Calculated properties

crystal & symmetry & functional & remark & magnetization M [μB/atom] \\
\hline
Fe$_2$O$_5$P & C2/c & r2SCAN+U & - & 0.00 \\
CrPrB$_4$ & Pbam & r2SCAN meta-GGA & 4f moments left out & 0.00 \\
Co$_2$CaB$_2$ & I4/mmm & r2SCAN meta-GGA & - & 0.00 \\
Ga4SnO8 & C2/m & r2SCAN meta-GGA & - & 0.00 \\
SnCa$_3$Se$_4$ & P4/mmm & r2SCAN+rVV10 & - & 0.00 \\
4H-MnBaO$_3$ & - & r2SCAN+U & - & 0.00 \\
beta-KSiH$_3$ & - & r2SCAN+rVV10 & - & 0.00 \\
BeAlSiO4(OH) & P21/c & r2SCAN+rVV10 & - & 0.00 \\
Ta$_3$Bi$_2$S$_6$ & P6$_3$/mcm & r2SCAN meta-GGA & - & 0.00 \\
Ni2Co(PO4)2 & P21 & r2SCAN+U & - & 0.00 \\
L10 CdPt & - & r2SCAN+rVV10 & - & 0.00 \\
half-Heusler IrZrAs & - & r2SCAN meta-GGA & - & 0.00 \\
Pb4BiFeTi4O15 & Cmm2 & r2SCAN+U & - & 0.00 \\
Hf2ZnC & Cmcm & r2SCAN meta-GGA & - & 0.00 \\
AlIn$_3$Sb$_4$ & P$\bar{4}$3m & r2SCAN+rVV10 & - & 0.00 \\
Ti$_5$Ge$_4$ & Pnma & r2SCAN meta-GGA & - & 0.00 \\